Computed values

HSE06 on r2SCAN geometries predicts that a Ga atom (bonded to 5 O; to 4 O without the defect; 3.86 Å from the defect) at interstitial H (charge -1; as a hydroxyl; nearest metals Ga at 2.5 Å, Zn at 2.6 Å, Zn at 2.7 Å, Ga at 2.7 Å and Ga at 3.6 Å) in amorphous Ga-Zn oxide (Ga:Zn = 1:1) (remark: such values missed their lab check; a learned potential made the glass; metals trap two of the electrons; includes a lasting rearrangement of the glass) has a quadrupole coupling C_Q of ⁷¹Ga of 19.1 MHz.